{"compound": "the transition state of the gas-phase oxidative addition Mo(EtCp)2 + H2O → MoH(EtCp)2(OH)", "system": "triplet path", "method": "ωB97X-D3(BJ)", "breaking O–H bond length [Å]": 1.63, "Mayer bond order for the O-H bond being cleaved": 0.17, "d(Mo–O) of the forming bond [Å]": 2.53, "MBO(Mo···O) for the bond being formed": 0.44, "d(Mo–H) of the forming bond [Å]": 1.69, "MBO(Mo···H) for the bond being formed": 0.70}
{"compound": "gas-phase oxidative addition NbHCp2 + H2O → NbH2Cp2(OH)", "method": "ωB97X-D3(BJ)", "interatomic distance of the former O–H bond in the product [Å]": 2.36, "BO_Mayer(O–H) of the broken bond in the product": 0.00, "newly formed Nb–O bond distance in the product [Å]": 2.04, "Nb-O Mayer BO (bond formed, product)": 0.93, "newly formed Nb–H bond distance in the product [Å]": 1.74, "Nb-H Mayer BO (bond formed, product)": 0.88}
{"compound": "transition state of the gas-phase oxidative addition Ir(EtCp)(CO) + H2O → IrH(EtCp)(OH)(CO)", "system": "S = 1 pathway", "method": "ωB97X-D3(BJ)", "breaking O–H bond length [Å]": 2.00, "Mayer bond order for the O-H bond being cleaved": 0.12, "d(Ir–O) of the forming bond [Å]": 2.81, "MBO(Ir···O) for the bond being formed": 0.20, "d(Ir–H) of the forming bond [Å]": 1.61, "MBO(Ir···H) for the bond being formed": 0.82}
{"compound": "transition state of the gas-phase oxidative addition IrCp + CH3OH → IrH(CH3O)Cp", "system": "S = 1 pathway", "method": "ωB97X-D3(BJ)", "breaking O–H bond length [Å]": 1.32, "Mayer bond order for the O-H bond being cleaved": 0.38, "d(Ir–O) of the forming bond [Å]": 2.05, "MBO(Ir···O) for the bond being formed": 0.55, "d(Ir–H) of the forming bond [Å]": 1.69, "MBO(Ir···H) for the bond being formed": 0.60}